Computed values

r2SCAN + spin-orbit coupling run on monoclinic KAlP4O12 (C2/m, No. 12), p-type carriers (remark: The holes are so heavy that they may hop rather than move in bands, which the calculation assumes) finished: 300 K Seebeck coefficient when doped to 1e+18 carriers per cubic centimeter = 695 uV/K, 300 K Seebeck coefficient when doped to 1e+19 carriers per cubic centimeter = 496 uV/K, 300 K Seebeck coefficient when doped to 1e+20 carriers per cubic centimeter = 298 uV/K, 300 K Seebeck coefficient when doped to 1e+21 carriers per cubic centimeter = 103 uV/K